Calculated properties

Formula	Method	Remark	Result
silver zinc tin sulfide (001) on a hexagonal gallium nitride (11-20) substrate	r²SCAN+rVV10	-	work per unit area to separate the interface into two free surfaces 1.17 J m⁻²; minimum atom–atom distance between film and substrate 2.17 Å; interfacial dipole shift -0.78 eV
Fd-3m TiW(100) [bcc (100)] on Pmc21 ScAlN2(010) [wurtzite (10-10)]	r²SCAN+rVV10	this method failed a lab check: work of separation	work per unit area to separate the interface into two free surfaces 2.65 J m⁻²
Sr₄As₂O(001) on an aluminum arsenide (110) substrate	r²SCAN+rVV10	-	work per unit area to separate the interface into two free surfaces 0.53 J m⁻²; minimum atom–atom distance between film and substrate 2.56 Å; interfacial dipole shift -1.03 eV
diamond-structured carbon(110) with a niobium(110) overlayer	r²SCAN+rVV10	this method failed its lab check	reversible work per unit area to separate the interface into two free surfaces 5.68 J m⁻²; effective work of adhesion min(W_sep, 2γ_metal) 4.96 J m⁻²; equilibrium contact angle 0 °
zirconium tritelluride (10-1) on a niobium gallium carbide (0001) substrate	r²SCAN+rVV10	-	work per unit area to separate the interface into two free surfaces 2.71 J m⁻²; minimum atom–atom distance between film and substrate 2.73 Å; V_CPD -0.14 eV
Pm-3m LuPd(100) on I-4 Cu2ZnSnS4(001)	r²SCAN+rVV10	this method failed a lab check: work of separation	work per unit area to separate the interface into two free surfaces 3.32 J m⁻²
Ca₂AsI(10-14) on an AlO₂H(100) substrate	r²SCAN+rVV10	-	work per unit area to separate the interface into two free surfaces 0.76 J m⁻²; minimum atom–atom distance between film and substrate 2.32 Å; interfacial dipole shift 0.57 eV
zinc tin arsenide (101) on a titanium dioxide (110) [P4₂/mnm] substrate	r²SCAN+rVV10	-	work per unit area to separate the interface into two free surfaces 0.40 J m⁻²; minimum atom–atom distance between film and substrate 2.07 Å; interfacial dipole shift -0.26 eV
Mo-terminated trimolybdenum silicide (001) with a tungsten(110) overlayer	r²SCAN+rVV10	-	reversible work per unit area to separate the interface into two free surfaces 4.45 J m⁻²; effective work of adhesion min(W_sep, 2γ_metal) 4.45 J m⁻²; equilibrium contact angle 82 °; interlayer distance at the interface 1.88 Å
hexagonal carbon(0001) on a ScAlN₂(010) [wurtzite (10-10)] substrate	r²SCAN+rVV10	this method failed a lab check: work of separation	work per unit area to separate the interface into two free surfaces 0.55 J m⁻²
hexagonal boron nitride (0001) on a molybdenum diselenide (0001) substrate	r²SCAN+rVV10	-	work per unit area to separate the interface into two free surfaces 0.35 J m⁻²; minimum atom–atom distance between film and substrate 3.47 Å; interfacial dipole shift -0.22 eV
LiZn(111) on a BaO₂H₂(001) substrate	r²SCAN+rVV10	this method failed a lab check: work of separation	work per unit area to separate the interface into two free surfaces 0.95 J m⁻²
BaB₂Se₆(001) on a cubic gallium nitride (110) substrate	r²SCAN+rVV10	-	work per unit area to separate the interface into two free surfaces 0.56 J m⁻²; minimum atom–atom distance between film and substrate 2.52 Å; interfacial dipole shift -0.45 eV
strontium peroxide (001) on a silver hexafluorotantalate (001) substrate	r²SCAN+rVV10	-	work per unit area to separate the interface into two free surfaces 0.60 J m⁻²; minimum atom–atom distance between film and substrate 2.37 Å; interfacial dipole shift -0.41 eV
indium monoselenide (0001) [P6₃/mmc] on a strontium metavanadate (001) substrate	r²SCAN+rVV10	-	work per unit area to separate the interface into two free surfaces 0.25 J m⁻²; minimum atom–atom distance between film and substrate 3.11 Å; interfacial dipole shift 0.05 eV
Sc₃InN(100) on a lanthanum oxychloride (001) substrate	r²SCAN+rVV10	this method failed a lab check: work of separation	work per unit area to separate the interface into two free surfaces 0.46 J m⁻²